{"compound": "amorphous indium-zinc oxide (1:5 In:Zn)", "system": "O atom (bonded to 4 Zn; 2.79 Å from the defect) at an O vacancy holding one H (charge -1; as H on metal; the missing O was bonded to 4 Zn; nearest metals Zn at 1.9 Å, Zn at 1.9 Å, Zn at 2.0 Å, Zn at 2.5 Å and In at 3.0 Å)", "method": "HSE06 on r2SCAN geometries", "remark": "such values missed their lab check; a learned potential made the glass; it may ionize in a larger cell; metals trap two of the electrons, and in HSE06 such forms are almost never as stable as charge +1", "¹⁷O QCC (C_Q) [MHz]": 3.87}
{"compound": "orthorhombic antipolar Hf₀.₇₅Zr₀.₂₅O₂ (space group No. 61, Pbca) containing yttrium on 12.5% of its cation sites and charge-balancing oxygen vacancies on 3.12% of its O sites", "system": "no applied stress, one SQS realization with cell contents Hf₂₁Zr₇Y₄O₆₂", "method": "r2SCAN+rVV10", "average effective coordination number of Y": 6.7, "average bond length of Y [angstrom]": 2.282, "average effective coordination number of Hf": 6.6, "average bond length of Hf [angstrom]": 2.125, "average effective coordination number of Zr": 6.6, "average bond length of Zr [angstrom]": 2.145}